With DD-PBE0, we obtain for H_i in a melt-quenched a-InGaZnO₄ model, dT/dt = -270 K/ps during the quench (remark: a learned potential made the glass; not checked against measurements; in r2SCAN it would probably ionise first at some sites) a standard deviation over sites of the lowest single-hop migration barrier for H moving between metal atoms, charge state -1 of 0.35 eV.